Computed values

## FeLi₂Te₂ [Ibam]
DFT (r2SCAN) results
computed band gap: 0.99 eV